Simulation summary

At the r2SCAN+rVV10 level, orthorhombic RuB2(110)/tetragonal MgGeAs2(110) shows a shortest interatomic distance across the interface of 2.05 angstrom and an interface dipole potential step ΔV of 0.701 eV.
According to r2SCAN+rVV10, tetragonal Mn2Au(001)/cubic Cu(100) has a work per unit area to separate the interface into two free surfaces of 2.83 J m⁻², a shortest interatomic distance across the interface of 2.45 angstrom and a Φ(film) − Φ(substrate) of 0.0118 eV.
At the r2SCAN+rVV10 level, Pt(111) on LiNbO3(11−20) shows an interfacial spacing d of 1.97 angstrom.
According to r2SCAN+rVV10, cubic HfC(100)/cubic Au(111), coincidence cell 3 has a work per unit area to separate the interface into two free surfaces of 1.93 J m⁻², a shortest interatomic distance across the interface of 2.25 angstrom and a Φ(film) − Φ(substrate) of -1.02 eV.